DFT results

[r2SCAN+rVV10] WSTe (P-6m2), neutral W-on-Te antisite (site 2 of 2), 36-atom cell, from the pure elements: formation energy E_f = 4.0 eV
[PBEsol] TiSb2 (I4/mcm), Ge at the Sb position (Ge_Sb), substituted fraction x = 1/16: unit-cell edge length a = 6.628 Å, c-axis lattice parameter = 5.657 Å, avg. dopant–NN distance (5 neighbors) = 2.841 Å, per-atom volume change ΔV/V0 = -1.286 %
[PBE+D3(BJ)] HfZrSSe3 (P3m1), As at the Se position (As_Se) (site 1 of 3), substituted fraction x = 1/12: unit-cell edge length a = 3.689 Å, c-axis lattice parameter = 11.84 Å, avg. dopant–NN distance (3 neighbors) = 2.660 Å, per-atom volume change ΔV/V0 = -1.540 %
[RPBE] In2GaPAs2 (Cm), (010) surface, 8.3 Å film: CBM depth below vacuum = 3.7 eV
[r2SCAN] ZrGeO4 (I41/a), (001) surface, 7.9 Å film: CBM depth below vacuum = 3.3 eV
[PET-OMAD-S (machine-learned potential)] Ga2Ta3 (P4/mbm): formation enthalpy = -0.3 eV per atom
[HSEsol] SnSi4C5 (P3m1), N at the C position (N_C) (site 3 of 5), substituted fraction x = 1/15 (remark: doubtful): M_tot per cell = 0.500 μ_B, maximum local spin moment = 0.020 μ_B
[PET-OMat-S (machine-learned potential)] VWN2 (Imm2): mean atomic volume = 10 Å^3/atom
[PBE] (1 1 0)-oriented NbC surface (F-43m), 3.4 Å thick layer: mean density of states in a window of roughly ±0.2 eV centred on EF = 1.023 states/eV per atom
[vdW-DF] NbWSe2Te2 (P3m1), Sb at the Te position (Sb_Te) (next to 3 Nb), substituted fraction x = 1/8 (remark: doubtful: it includes the strain energy of another functional's geometry): substitution energy = 1.1 eV
[PET-OMat-S (machine-learned potential)] TaMoS4 (P-6m2), Cr substituting for Mo, under +1% of biaxial strain in the (0001) plane, 1 in 4 (remark: doubtful: it includes the strain energy of another functional's geometry): substitution energy = 0.9 eV
[PET-OMat-S (machine-learned potential)] (11-20)-oriented BaHfCCl surface (R3m), 3.6 Å thick layer: surface formation energy = 0.5 J m⁻²
[PBE] Hf2TiCN2 (Imm2): unit-cell edge length a = 3.178 Å, b-axis lattice constant = 4.510 Å, c-axis lattice parameter = 9.529 Å
[MS2] CsRbTl2Cl6 (F-43m): calculated Eg = 1.1 eV
[PBEsol] CoPtAl2 (P21): formation enthalpy = -0.7 eV per atom
[PBE] Ta2MoCo (Fm-3m): total magnetic moment per atom = 0.2 μB/atom
[PBEsol] SnGe (P3m1), neutral Sn vacancy (next to 4 Sn), 32-atom cell, Sn-rich: formation energy E_f = 1.0 eV
[PBE] Hf4S3TeSe4, sheet: ionization potential (IP) = 5.1 eV
[SevenNet-0 (machine-learned potential)] RbKSn2O3 (R-3m): B0 = 19 GPa
[PBEsol] Ga2CO (P3m1), neutral vacant Ga site (Vac_Ga) (next to 1 C and 3 O), vs. pure elements, 36 atoms/cell: formation energy E_f = 0.0 eV
[revPBE] (11-20)-oriented K2PtSi2 surface (P-3m1), 11.5 Å thick layer: CBM depth below vacuum = 3.3 eV
[PET-OMat-S (machine-learned potential)] MgSnCTe (R3m): mean atomic volume = 23 Å^3/atom
[PBEsol] CuIn2S4 (I41/amd), Mn substituting for In, 1 in 8: unit-cell edge length a = 7.322 Å, c-axis lattice parameter = 10.33 Å, avg. dopant–NN distance (6 neighbors) = 2.358 Å, per-atom volume change ΔV/V0 = -2.715 %
[r2SCAN] orthorhombic NiGe (Pnma), (100) surface, 8.0 Å film: mean density of states in a window of roughly ±0.2 eV centred on EF = 0.550 states/eV per atom
[PBE] delafossite LaCuO2 (R-3m), (10-10) surface, 6.7 Å film: surface formation energy = 1.1 J m⁻²
[LAK] ScAlO3 (R3c), neutral vacant Al site (Vac_Al), vs. pure elements, 40 atoms/cell (remark: doubtful: it includes the strain energy of another functional's geometry): formation energy E_f = 12.9 eV
[PET-OMat-S+D3(BJ) (machine-learned potential)] InGaSe3 (R3m): shear modulus (VRH average) = 17.70 GPa, Hill Young's modulus EH = 45.91 GPa, stiffness matrix element C11 = 88.37 GPa, stiffness matrix element C12 = 32.59 GPa, stiffness matrix element C13 = 16.46 GPa, stiffness matrix element C33 = 50.17 GPa
[PET-OMat-S (machine-learned potential)] Cd2AsCl (R3m): mean atomic volume = 31 Å^3/atom
[PBEsol] (0 0 1)-oriented CrB-type CaSi surface, 9.7 Å thick layer: avg. NN distance rNN = 2.730 Å, film thickness (nucleus to nucleus) = 8.189 Å, shortest interatomic distance d_min = 2.368 Å
[PBEsol] (1 0 0)-oriented PtNi5 surface (C2/m), 12.2 Å thick layer: surface formation energy = 2.5 J m⁻²
[r2SCAN] PtPdSi2 (Pmc21), As at the Si position (As_Si) (next to 4 Pd, 2 Pt and 2 Si), (010) biaxial strain ε∥ = +2.4% (ordered-cell indexing), 25% As: mean density of states in a window of roughly ±0.4 eV centred on EF = 0.312 states/eV per atom
[PBE] MgHg3Zn2S6 (P3m1), neutral vacant Hg site (Vac_Hg) (site 2 of 3), 36-site supercell (remark: doubtful: the moment doesn't fit the electron count, so bands are partly filled on this k-mesh): M_tot per cell = 0.907 μ_B, maximum local spin moment = 0.127 μ_B